First-principles data

Task: estimate the RPBE//rev-vdW-DF2 result for the reaction Ru(dmpd)* + O* → Ru* + CH3C(CH2)CHC(CH2)(CH3)O* on Ru(10-15) (dmpd: 2,4-dimethylpentadienyl) (remark: a much lower path may exist; an earlier saddle may be higher).
Answer: activation barrier from the separately adsorbed reactants 2.43 eV

Task: estimate the RPBE//rev-vdW-DF2 result for acac_ad + H2O_ad → Hacac_ad + OH_ad on the (111) surface of Mo (Hacac: acetylacetone (enol), acac: acetylacetonate).
Answer: activation barrier from the separately adsorbed reactants 0.14 eV

Task: estimate the optB88-vdW//rev-vdW-DF2 result for the reaction Ti(CH3CH(CH2)CH3)(CH3)Cl2* + H* → Ti(CH3)Cl2* + CH3CH(CH3)CH3* on Al-terminated γ-TiAl(110) (remark: the same calculation in rev-vdW-DF2 missed its lab check; a much lower path may exist).
Answer: activation barrier from the separately adsorbed reactants 1.35 eV

Task: estimate the optB88-vdW//rev-vdW-DF2 result for H transfer from adsorbed N$_2$H$_4$ to adsorbed acac, giving Hacac* + NH$_2$NH*, on Ni(111) (Hacac: acetylacetone (enol), acac: acetylacetonate) (remark: the same calculation in rev-vdW-DF2 missed its lab check).
Answer: activation barrier from the separately adsorbed reactants 0.42 eV

Q: What does rev-vdW-DF2 give for *TaI5 + *SiH3 → *TaI4 + *SiH3I on Si-terminated TaSi2(10-12) (remark: this method missed its lab check; close to its periodic image, so may depend on the cell's size; the barrier may be far too high, as the path may not begin at the reactant's lowest pose; further bonds break past the saddle)?
A: The activation barrier from the separately adsorbed reactants is 1.14 eV.

Q: What does rev-vdW-DF2 give for the reaction Ir(MeCp)(chd)* + O* → Ir(chd)* + cyclo[C(CH3)(O)CHCHCHCH]* on Ir(111) (chd: 1,3-cyclohexadiene) (remark: this method missed its lab check; the path may rise further; only an estimate, as no saddle converged)?
A: The activation barrier from the separately adsorbed reactants is 0.58 eV.

Q: What does r2SCAN+rVV10//rev-vdW-DF2 give for the reaction Rh(Cp)* + O* → Rh* + cyclo[CH(O)CHCHCHCH]* on Rh(211) (remark: the same calculation in rev-vdW-DF2 missed its lab check; the saddle is only one stage's, and another may be higher; a much lower path may exist; DFT didn't follow the whole path; the slab's lower magnetic state isn't used)?
A: The activation barrier from the separately adsorbed reactants is 2.37 eV.

Task: estimate the RPBE//rev-vdW-DF2 result for Cl transfer from ScCp2Cl* to Al(CH3)2* to form ScCp2* and Al(CH3)2Cl* on Al/Sc-terminated Al3Sc(111) (remark: the saddle is only one stage's, and another may be higher; DFT didn't follow the whole path).
Answer: activation barrier from the separately adsorbed reactants 0.69 eV

Q: What does RPBE//rev-vdW-DF2 give for the reaction Al(C2H5)* + H* → Al* + C2H6* on Al/Ni-terminated NiAl(110)?
A: The activation barrier from the separately adsorbed reactants is 1.83 eV.

Q: What does rev-vdW-DF2 give for TaNCl2* + H* → TaNCl* + HCl* on the N-terminated ε-TaN(10-11) surface (remark: this method missed its lab check; only an estimate, as no saddle converged; a reactant or product has no intact minimum)?
A: The activation barrier from the separately adsorbed reactants is 4.00 eV.

Q: What does r2SCAN+rVV10//rev-vdW-DF2 give for the reaction H2* + F* → HF* + H* on Mo/Si-terminated tetragonal MoSi2(110) (remark: the same calculation in rev-vdW-DF2 missed its lab check)?
A: The activation barrier from the separately adsorbed reactants is 1.21 eV.

Q: What does RPBE//rev-vdW-DF2 give for cyclo[CCHCHCHCHCH]* + O* → cyclo[CCHCHCCHCH]* + OH* on W(110)?
A: The activation barrier from the separately adsorbed reactants is 1.69 eV.